CCrTi (space group P3m1, trigonal), lattice fixed to that of TiWC by optB88-vdW -> D(E) averaged from about 0.2 eV below to about 0.2 eV above E_F 0.921 states/eV per atom, average v_F 1.722 10⁵ m/s, spin polarization around the Fermi energy -37.27 %, max. atomic spin moment m_s 0.878 μ_B